Simulation summary

We ran harmonic transition-state theory on optB88-vdW//rev-vdW-DF2 on the reaction CH3CH(CH3)OH* → CH3CH(CH2)OH* + H* on Ir(111) precovered with 1.9 (EtCp) per nm² (1.61 nm² cell) (remark: the same calculation in rev-vdW-DF2 missed its lab check on clean surfaces' barriers; may be too fast, as any rise to the separated fragments isn't counted) and found that its log10 of the forward rate constant in s⁻¹ (200 °C) is 3.2, its log10 of the forward rate constant in s⁻¹ (300 °C) is 4.7 and its log10 of the forward rate constant in s⁻¹ (400 °C) is 5.8.
We ran harmonic transition-state theory on rev-vdW-DF2 on the TiSi<sub>2</sub>(111) surface reaction SiH<sub>3</sub>Cl* → SiH<sub>2</sub>Cl* + H* (C54 structure, Si-terminated slab, 15.4 at./nm² of preadsorbed F) (surface cell area 1.36 nm²) (remark: this method missed its lab check on clean surfaces' barriers; the surface itself rearranges; the layer rearranges into a lower form than its reference; the layer has a lower arrangement that the search missed; the barrier may be too high, as the path starts above the reactants' lowest state; counts from the reactant's rearranged layer; the top may be too high, as its layer is in a higher form than the reactant's; may include a further rebuilding of the surface) and found that its log10 of the forward rate constant in s⁻¹ (200 °C) is -12.5, its log10 of the forward rate constant in s⁻¹ (300 °C) is -8.5 and its log10 of the forward rate constant in s⁻¹ (400 °C) is -5.6.